First-principles data

[transition-state theory on rev-vdW-DF2//r2SCAN+rVV10 (no better than guessing on published processes)] clean Ru(0001) vs. methylated amorphous SiO2 as a proxy for SiOCH, with Si-CH3 and OH densities of 2.8 and 1.4 nm⁻², initial uptake of tricarbonyl(trimethylenemethane)ruthenium after the inhibitor acetylacetone (enol) (100 Pa; a layer with a one-molecule gap in each cell wherever it stays), precursor at 10 Pa (remark: this method missed its lab check on sticking probabilities; first steps on ideal surfaces, not a film's selectivity; one patch of a glass that a learned potential made; the slab may have a lower form; this approach missed its lab check on selectivity; uptake on Ru(0001) is rough; uptake on SiOCH may be too low): log10 of the uptake rate ratio of Ru(0001) to SiOCH at 150 °C = 10.1